Calculated properties

## hexagonal WSSe (space group #187), $\mathrm{V_{W}}^{0}$ (next to 6 S), pure-element reservoirs, 24-atom supercell
PBE+D3(BJ) results
defect formation enthalpy ΔH$_{f}$: 6.3 eV